With MACE-MPA-0 (machine-learned potential), we obtain for KHf2PbO6 (space group C2/c) a volume of 18.1 Å³ per atom.